| Crystal | Space group | System | Functional | Remark | Result | experiment |
|---|---|---|---|---|---|---|
| corundum-type indium sulfide | - | - | PBEsol | doubtful | calculated widest gap near the Fermi level 0.532 eV; calculated gap between filled and empty levels 0.532 eV | In2S3 (β, I41/amd): band gap 2.0 eV (direct) |
| Cd2Al5 | I4/mmm, No. 139 | (100) slab, d_slab = 4.4 Å | PET-OMat-S (machine-learned potential) | - | surface energy 0.7 J/m² | - |
| InAlAsSb | R3m, No. 160 | neutral As vacancy, 28-atom host supercell, chemical potentials taken from the elemental phases | AM05 | doubtful: it includes the strain energy of another functional's geometry | defect formation energy 1.2 eV | - |
| Ag2AlGaSe4 | I-4, No. 82 | - | MACE-MPA-0 (machine-learned potential) | - | shear modulus (Hill average) 16.02 GPa; Young's modulus (Hill average) 43.27 GPa; highest zone-centre vibration of the computed cell 325.7 cm⁻¹; energy of mixing from AgGaSe2 and AgAlSe2 in the I-42d structure -1.053 meV/atom; Poisson's ratio (Hill average) 0.351; longitudinal speed of sound in a polycrystal 3.696 km/s | - |